Computed values

With rev-vdW-DF2, we obtain for the reaction HfHCpCl* → HfCpCl* + H* on Hf/N-terminated HfN(100) a stretched Hf-H bond length in the TS geometry (bond breaking) of 3.34 Å, a ν‡ (magnitude of the imaginary frequency, fixed slab) of 356 cm^-1, a net QTAIM charge on the adsorbate in the transition state of -0.66 e and a ZPVE correction to the forward barrier height of -0.07 eV.